Calculated properties

LAK with a full core hole on r2SCAN geometries run on InGaZnO4 quenched into the amorphous state at 270 K ps⁻¹, O atom (neighbours Zn at 1.93 Å (which has 4 O), Zn at 1.94 Å (3 O), Zn at 1.98 Å (4 O), In at 2.34 Å (6 O)), defect-free, quenched sample 6, 1 eV broadening, energy scale calibrated to ZnO's measured peak (remark: not checked against measurements; a learned potential made the glass) finished: peak cross-section of the O K-edge absorption (1st of 5 peaks) = 1.13 Mb, peak cross-section of the O K-edge absorption (2nd of 5 peaks) = 0.81 Mb, peak cross-section of the O K-edge absorption (3rd of 5 peaks) = 0.44 Mb, peak cross-section of the O K-edge absorption (4th of 5 peaks) = 0.47 Mb, peak cross-section of the O K-edge absorption (5th of 5 peaks) = 0.47 Mb